At the r2SCAN+rVV10 level, a top Ga atom (originally bonded to 3 O) carrying 3 Cl and 2 py (the surface has 3 H on its O atoms; py = pyridine) on Ga2O3(010) (β phase, bare surface) (1.37 nm² cell) (remark: a state may be metastable; crowded by its periodic images; the surface is metastable, as it has a lower form) shows a Bader charge q of the gallium atom of 1.81 e, a total Bader charge on the ligands of -1.64 e, a displacement of the Ga atom toward the vacuum of 2.43 Å, a shortest Ga–surface bond length of 1.91 Å and a CN of Ga to the surface (remaining bonds, excluding ligands) of 1.
At the r2SCAN+rVV10 level, a full inhibitor layer of phenol (bound by phenol + OH* → C6H5O* + H2O) on amorphous Al2O3 with 7.2 OH per nm² (1.11 nm² cell, 3.6 molecules per nm²) (remark: one patch of a glass that a learned potential made; the slab has a lower form) shows a largest opening diameter after removal of the most weakly bound molecule of 3.8 Å, a covered area fraction (van der Waals spheres) of 0.92, a widest opening diameter of 1.3 Å and a mean z_top of the molecules above the surface of 3.8 Å.
According to RPBE-D3//r2SCAN+rVV10, HfCl4 on α-cristobalite SiO2(101) with 4.9 NH2/nm² (coverage 0.61 per nm², intact) (remark: not checked against measurements; the surface is metastable, as it has a lower form) has an energy of adsorption, negative when adsorption is favorable of -1.37 eV.
According to DD-r2SCAN, interstitial Ir in monoclinic HfO2 (P21/c) (net spin 1 μB at charge 0 and 0 μB at charge -1, in a metastable form at charge -1) (remark: one charge is never the lowest (negative U)) has a trap level E_t − E_v (-/0) of 4.53 eV and a trap depth E_c − E_t (-/0) of 2.05 eV.
According to HSE06-D3//r2SCAN+rVV10, N2O adsorbed on bare wurtzite ZnO(10-10) (coverage 0.75 per nm², intact) has an energy of adsorption, negative when adsorption is favorable of -0.46 eV.
At the optB88-vdW//rev-vdW-DF2 level, the elementary step Zn(C2H5)F* + * → ZnF* + C2H5* on W(110) (remark: the same calculation in rev-vdW-DF2 missed its lab check; an adsorbate has partly split; no saddle, as the path falls straight to the products; further bonds break past the saddle) shows an E_a along the proposed path (from the adsorbed reactant) of 0.02 eV.
At the transition-state theory on r2SCAN+rVV10 level, a single Ru adatom on Rh(1 ML, pseudomorphic)/Cu(111) (remark: not checked against measurements; functionals disagree on its spin; the slab's magnetism may be an artefact; the added element's arrangement is assumed; the prefactor is assumed, and may be tenfold off; only a scale, as the barrier is under 3 kT) shows an adatom hop rate per path along the easy diffusion direction at 25 °C of 5.1e+11 s⁻¹, an adatom hop rate per path along the easy diffusion direction at 100 °C of 1.1e+12 s⁻¹, an adatom hop rate per path along the easy diffusion direction at 250 °C of 2.6e+12 s⁻¹ and an adatom hop rate per path along the easy diffusion direction at 400 °C of 4.7e+12 s⁻¹.
At the DFT (LDA) level, polar orthorhombic (Pca21) ZrO2 with S on 3.12% of the anion sites (stress-free, Zr32O62S2 cell) (remark: not checked against measurements) shows a Hill-averaged bulk modulus of 213 GPa and a polycrystalline shear modulus in the Hill approximation of 101 GPa.